Computed values

According to r2SCAN meta-GGA, the (100) facet of CaHf₂Ir₂ (space group I4/mmm) (8.8-Å-thick slab) (remark: doubtful) has a shortest interatomic distance of 2.496 Å.